DFT results

## CdInGa4 [I-4m2]
DFT (PBEsol) results
remark: doubtful: the cell and its end members may not have kept one structure
mixing enthalpy with respect to Fd-3m InGa2 and Fd-3m CdGa2: 1.892 meV/atom